First-principles data

rev-vdW-DF2 predicts that substrate-free 1L 2H-MoTe2 with one Hf adatom (remark: the same atoms are lower as another defect; not checked against measurements) has a neutral formation energy referenced to hcp Hf of 4.55 eV. r2SCAN+rVV10 gives substitutional Cu on the Sn site in freestanding 1T-SnS2 monolayer (remark: not checked against measurements) a formation energy when neutral (from fcc Cu and α-Sn) of 2.70 eV. rev-vdW-DF2 predicts that Pb on S's site in free-standing monolayer 2H-WS2 (remark: a lower bound, as the guest's own compounds aren't counted; not checked against measurements) has a formation energy of the neutral defect, W-rich, relative to face-centred cubic Pb of 1.97 eV and a formation energy of the neutral defect, S-rich, relative to face-centred cubic Pb of 3.21 eV. rev-vdW-DF2 gives Br on S's site in free-standing monolayer 2H-MoS2 (remark: not checked against measurements) an E_form of the neutral defect relative to elemental solid Br and α-S of 1.82 eV. HSE06 gives Mn on Mo's site in free-standing monolayer 2H-MoSe2 (remark: a hybrid suits the metal reservoir poorly; a lower bound, as the guest's own compounds aren't counted; not checked against measurements) a defect formation energy in the neutral charge state, Mo-rich limit, α-Mn reference of 2.29 eV and a defect formation energy in the neutral charge state, Se-rich limit, α-Mn reference of -0.02 eV. r2SCAN+rVV10 gives single Sb adatom on a freestanding 1T-ZrSe2 monolayer (remark: not checked against measurements) a formation energy for q = 0 with μ_Sb = E(bulk Sb) of 1.91 eV. rev-vdW-DF2 predicts that free-standing single layer of 2H-WTe2 with one Te atom removed (remark: not checked against measurements) has a formation energy for q = 0 with μ_Te = E(bulk Te) of 2.31 eV. rev-vdW-DF2 predicts that copper on the nitrogen site in freestanding monolayer h-BN (remark: not checked against measurements) has a formation energy when neutral (from fcc Cu and N2 gas) of 8.43 eV. rev-vdW-DF2 predicts that a vacancy of W in free-standing monolayer WSSe (Janus 2H) (remark: not checked against measurements) has a ΔHf(q = 0) vs bcc W of 5.63 eV. HSE06 predicts that W on Pt's site in free-standing monolayer 1T-PtSe2 (remark: a hybrid suits the metal reservoir poorly; a lower bound, as the guest's own compounds aren't counted; not checked against measurements) has a ΔEf, neutral charge state, Pt-rich, W supplied by bcc W of 1.47 eV and a ΔEf, neutral charge state, Se-rich, W supplied by bcc W of -0.08 eV. HSE06 predicts that Hf on W's site beside a vacancy of Se in free-standing monolayer 2H-WSe2 (remark: a lower bound, as the guest's own compounds aren't counted; not checked against measurements) has a formation enthalpy of the neutral defect, ΔHf(q = 0), W-rich, Hf chemical potential set by hcp Hf of 0.98 eV and a formation enthalpy of the neutral defect, ΔHf(q = 0), Se-rich, Hf chemical potential set by hcp Hf of 0.01 eV. r2SCAN+rVV10 gives N_Mo defect in a free-standing MoSi2N4 monolayer (remark: not checked against measurements) a formation energy when neutral (from N2 gas and bcc Mo) of 10.26 eV. r2SCAN+rVV10 gives the H-adatom defect on free-standing monolayer PdSe2 in the pentagonal phase (remark: not checked against measurements) a formation energy of the neutral defect relative to gas-phase H2 of 0.98 eV. r2SCAN+rVV10 predicts that F_Se defect in a free-standing GaSe monolayer (remark: not checked against measurements) has a formation energy for charge state q = 0, with μ_Se from solid Se and the other species referenced to F2 gas of -0.89 eV. rev-vdW-DF2 gives As on S's site in free-standing monolayer 1T-HfS2 (remark: not checked against measurements) an E_form of the neutral defect relative to elemental solid As and α-S of 3.00 eV. r2SCAN+rVV10 gives W on an outer site of N in free-standing monolayer WSi2N4 (remark: not checked against measurements) a formation energy when neutral (from bcc W and N2 gas) of 9.11 eV.